Computed values

HSE06 predicts that tetragonal IrGa<sub>4</sub>Al (I4/mcm, no. 140) has a bulk modulus K of 110 GPa.

HSE06 predicts that the (110) face of tetragonal Co<sub>2</sub>PdAl<sub>3</sub> (P4/mmm, no. 123) (t<sub>film</sub> = 7.9 Å) has a density of states within about 0.2 eV of the Fermi energy of 0.340 states/eV per atom, a spin polarisation near the Fermi level of -9.74 % and a largest local magnetic moment (spin contribution) of 1.636 μB.